Simulation summary

reduced-density amorphous InGaZnO4 (ρ = 4.75 g cm⁻³), In atom (bonded to 5 O; 3.04 Å from the defect) at interstitial H (charge -1; as a hydroxyl; nearest metals Ga at 2.3 Å, Zn at 2.4 Å, In at 2.6 Å, Zn at 2.9 Å and In at 3.0 Å)
functional: HSE06 on r2SCAN geometries
remark: such values missed their lab check, which had only other elements; a learned potential made the glass; metals trap two of the electrons, and in HSE06 such forms are almost never as stable as charge +1
indium-115 quadrupolar coupling C_Q: -152 MHz